DFT results

* Sn5Si in Pm: r2SCAN meta-GGA magnetic moment per atom 0.00 μB per atom
* NbTaSi₂N₆ in Pm, No. 6: r2SCAN meta-GGA magnetic moment per atom 0.00 μB per atom
* Sr6(O2)7 in C2/m: r2SCAN meta-GGA magnetic moment per atom 0.00 μB per atom
* Fe₈La₂₁C₁₂Sb₇ in Fm3̄m, No. 225: r2SCAN meta-GGA magnetic moment per atom 0.00 μB per atom
* MnFr₄Cl₆ in R3̄c, No. 167: r2SCAN+U+rVV10 (remark: the magnetic order is undecided) magnetic moment per atom 0.00 μB per atom
* FeNb₂ in Cmmm, No. 65: r2SCAN meta-GGA magnetic moment per atom 0.00 μB per atom
* CrNi2Ga2 in Pmma: r2SCAN meta-GGA magnetic moment per atom 0.00 μB per atom
* Gd₂Sr₂O₅ in P3̄m1, No. 164: r2SCAN meta-GGA magnetic moment per atom 0.00 μB per atom
* Ca3ZrO5 in Pm: r2SCAN meta-GGA magnetic moment per atom 0.00 μB per atom
* V₅B₂As in I4/mcm, No. 140: DFT (PBEsol) magnetic moment per atom 0.00 μB per atom
* Au₂PtO₅ in P1̄, No. 2: r2SCAN meta-GGA magnetic moment per atom 0.00 μB per atom
* MgCuOF₂ in P1, No. 1: r2SCAN meta-GGA magnetic moment per atom 0.00 μB per atom
* Pt₉Si in P4/m, No. 83: r2SCAN meta-GGA magnetic moment per atom 0.00 μB per atom
* Ti₃YN₅ in C2/m, No. 12: r2SCAN meta-GGA magnetic moment per atom 0.00 μB per atom
* Cu₂GeSb₂S₆ in Cm, No. 8: optB86b-vdW magnetic moment per atom 0.00 μB per atom
* IrMn₂O₆ in P2₁/c, No. 14: r2SCAN+U magnetic moment per atom 0.00 μB per atom